Computed values

compound, system, theory, remark, ΔΔE_ads vs. clean surface (positive = weaker binding) [eV]
Mo(C₆H₆)₂ adsorbed on Mo(321) already carrying 10.8 O adatoms per square nanometre, 1.67 nm² cell, rev-vdW-DF2, "this method missed its lab check on clean surfaces; includes a transfer of charge that depends on the cell, and is probably overstated; an adsorbed state may be short-lived; it may split as it lands; an adsorbate's ring lies on the surface, and has nearly left its metal; it binds differently on the clean surface", 3.82
CHOH on Ru(0001) with 0.6 p-cymene nm⁻² preadsorbed, "1.59 nm² cell, cymene: p-cymene", optB88-vdW//rev-vdW-DF2, the same calculation in rev-vdW-DF2 missed its lab check on clean surfaces; an adsorbed state may be short-lived; the clean surface's cell may differ in width, 0.13